{"compound": "Rb2ZrCl2I4", "space_group": "C2/m", "system": "(001) surface, 19.2 Å film", "method": "MS0", "calculated direct gap E_g,dir [eV]": 2.408}
{"compound": "Cs3RbBr4", "space_group": "I4/mmm, tetragonal", "system": "Na replacing Rb, substituted fraction x = 1/5", "method": "r2SCAN", "substitutional energy [eV]": 0.8}
{"compound": "Sn4SbAs2", "space_group": "I-42m, tetragonal", "method": "r2SCAN-L", "D(E) averaged from about 0.2 eV below to about 0.2 eV above E_F [states/eV per atom]": 0.347}
{"compound": "YAlN2", "space_group": "P-4m2, tetragonal", "system": "neutral vacancy on the Y sublattice, 32 atoms per supercell", "method": "HSE06", "avg. 1NN radial relaxation around the defect (+ outward, − inward) [Å]": 0.179, "maximum host-atom displacement Δr_max [Å]": 0.347}
{"compound": "V3Cr2Ru", "space_group": "P4/mmm, tetragonal", "method": "r2SCAN+rVV10", "V/N [Å3/atom]": 12}
{"compound": "YPd4Au3", "space_group": "Pmma, orthorhombic", "system": "Fe replacing Pd (site 1 of 2), substituted fraction x = 1/16", "method": "r2SCAN", "D(E) averaged from about 0.4 eV below to about 0.4 eV above E_F [states/eV per atom]": 0.356, "near-E_F spin polarization [%]": -14.50, "net magnetic moment of the simulation cell (spin only) [μB]": 3.38, "largest local spin magnetic moment μ_spin [μB]": 3.304}
{"compound": "reidite (ZrSiO4)", "method": "DD-RSH-CAM", "calculated bandgap energy [eV]": 7.3, "expt.": "ZrSiO4 (phase not stated): band gap 6.5 eV"}
{"compound": "In5N2P3", "space_group": "Cm, monoclinic", "system": "(010)-oriented surface, slab thickness = 5.8 Å", "method": "optB88-vdW", "calculated bandgap energy [eV]": 0.7}
{"compound": "cubic Rb3Bi", "system": "(110)-oriented surface, slab thickness = 15.8 Å", "method": "r2SCAN+SOC", "remark": "doubtful: it includes the strain energy of another functional's geometry", "surface energy γ [J m-2]": 0.2}
{"compound": "CaPd4In2", "space_group": "P42/mnm", "system": "(100) surface, 3.9 Å film", "method": "TASK", "WF [eV]": 3.9}
{"compound": "Ba8Pd3Cu", "space_group": "R-3m, rhombohedral", "system": "neutral vacancy on the Pd sublattice, 24-atom cell, chemical potentials of the pure elements", "method": "PET-MAD-S 1.6 (machine-learned potential)", "defect formation energy [eV]": 1.3}
{"compound": "KCr4O8", "space_group": "I4/m, tetragonal", "system": "neutral vacancy on the Cr sublattice, 26-atom cell, chemical potentials of the pure elements", "method": "PBEsol", "defect formation energy [eV]": 5.2}
{"compound": "Pt8Ge", "space_group": "I4/mmm, tetragonal", "method": "PBEsol", "bulk elastic modulus [GPa]": 267}
{"compound": "Sr2Cu3S5", "space_group": "Immm", "method": "r2SCAN", "ρ [g/cm3]": 4.302, "average nearest-neighbor distance [Å]": 2.445, "a-axis lattice constant [Å]": 3.991, "unit cell dimension b [Å]": 4.755, "c [Å]": 21.41, "avg. distance from S to its 2 NNs [Å]": 2.322}
{"compound": "titanite-type CaGe2O5", "space_group": "C2/c, monoclinic", "system": "Mg replacing Ge (6-fold site), substituted fraction x = 1/8", "method": "BEEF-vdW", "net magnetic moment of the simulation cell (spin only) [μB]": 2, "largest local spin magnetic moment μ_spin [μB]": 0.587}
{"compound": "RhZnSn", "space_group": "F-43m, cubic", "method": "r2SCAN", "D(E) averaged from about 0.2 eV below to about 0.2 eV above E_F [states/eV per atom]": 0.480, "avg. Fermi velocity v_F [10⁵ m/s]": 8.790}
{"compound": "LaPtPdIn", "system": "slab model of the (10-10) surface, around 8 Å in thickness", "method": "PBEsol", "D(E) averaged from about 0.2 eV below to about 0.2 eV above E_F [states/eV per atom]": 0.589}
{"compound": "YSc4Ir5", "space_group": "P4/mmm, tetragonal", "system": "(101)-oriented surface, slab thickness = 9.5 Å", "method": "r2SCAN+rVV10", "WF [eV]": 3.5}
{"compound": "AuCu2In4", "space_group": "C2/m", "system": "(100) surface, 7.1 Å film", "method": "r2SCAN", "D(E) averaged from about 0.2 eV below to about 0.2 eV above E_F [states/eV per atom]": 0.318}
{"compound": "Hf2Ge", "space_group": "I4/mcm", "system": "Lu substituting for Hf, 1 in 16", "method": "r2SCAN+SOC", "D(E) averaged from about 0.4 eV below to about 0.4 eV above E_F [states/eV per atom]": 0.457}
{"compound": "L12 Pt3Sn", "system": "(111)-oriented surface, slab thickness = 6.9 Å", "method": "r2SCAN", "WF [eV]": 5.1}
{"compound": "zircon GdVO4", "system": "As replacing O, substituted fraction x = 1/24", "method": "PBEsol", "calculated largest E_g near the Fermi energy [eV]": 0.851, "calculated electronic gap between occupied and empty levels [eV]": 0.257}
{"compound": "wurtzite ZnSe", "space_group": "P63mc", "system": "Ru substituting for Zn, 1 in 18", "method": "DD-r2SCANH", "remark": "doubtful: a missing or small moment may come from starting with too little spin, or none", "net magnetic moment of the simulation cell (spin only) [μB]": 2, "largest local spin magnetic moment μ_spin [μB]": 1.455}
{"compound": "TiSi4C5", "space_group": "I-4", "system": "neutral Si-on-C antisite (next to 3 Si and 1 Ti), 40-atom cell", "method": "AM05", "calculated largest E_g near the Fermi energy [eV]": 1.017, "calculated electronic gap between occupied and empty levels [eV]": 1.017}
{"compound": "Al2B4SbAs5", "space_group": "Cm, monoclinic", "method": "HSE06", "calculated bandgap energy [eV]": 0.0}
{"compound": "Fe2HfSi2", "space_group": "Pbcm", "system": "(010) surface, 6.9 Å film", "method": "PBEsol", "remark": "doubtful", "surface energy γ [J m-2]": 2.7}
{"compound": "Ni2ZrSnO6", "space_group": "R3, rhombohedral", "system": "neutral Zr on the Ni site (site 1 of 2), 40 atoms per supercell", "method": "r2SCAN+rVV10", "remark": "not the ground state", "net magnetic moment of the simulation cell (spin only) [μB]": 12, "largest local spin magnetic moment μ_spin [μB]": 1.580}
{"compound": "RhCoAl2", "space_group": "Fm-3m, cubic", "method": "PBEsol", "elastic tensor component C44 [GPa]": 127.1, "Poisson's ratio (Voigt–Reuss–Hill average)": 0.285, "aggregate compressional wave velocity V_P [km/s]": 6.779, "polycrystalline shear wave velocity [km/s]": 3.715, "elastic Debye temperature θ_D [K]": 534.7}
{"compound": "Ga2GeSe", "space_group": "I-42d, tetragonal", "system": "(110)-oriented surface, slab thickness = 10.1 Å", "method": "r2SCAN", "calculated bandgap energy [eV]": 1.0}
{"compound": "Pd6Al5", "space_group": "Immm", "system": "(001) surface, 6.4 Å film", "method": "HISS", "WF [eV]": 4.8}
{"compound": "Ru4AuAl5", "space_group": "P4/mmm, tetragonal", "system": "(101)-oriented surface, slab thickness = 8.9 Å", "method": "rev-vdW-DF2", "WF [eV]": 4.2}
{"compound": "Sn2TeSe6", "space_group": "C2/m, monoclinic", "system": "2D form, layer number N = 1", "method": "r2SCAN+D3(BJ)", "ΔE_f [eV atom⁻¹]": -0.2}